GeCu2O4 [Fddd], +2% biaxial strain in the (110) plane, other dimensions held; r2SCAN+D3(BJ)-ATM; total magnetic moment per atom 0.0 μB/atom
MgPt2Sn [I4/mmm]; r2SCAN meta-GGA; atomic volume 17 Å3/atom